DFT results

IrAl (CsCl structure) Σ3 (441)/(225)[1-10] ATGB by PBEsol + Landauer transport (remark: the same calculation in r2SCAN missed its lab check on pure metals' clean boundaries; may not be converged) => specific resistance 7.81 fΩ m², mean electron reflection probability (incident from the (441) grain) 71.6 %, mean electron reflection probability (incident from the (225) grain) 72.1 %, Landauer conductance per area 0.09201 ×10¹⁵ S/m²
the reaction CH2CH* → CH2* + CH* on Si-terminated C49-TiSi2(021) (axes a < c < b) by optB88-vdW//rev-vdW-DF2 (remark: not checked against measurements) => reaction energy (each species adsorbed separately) -0.27 eV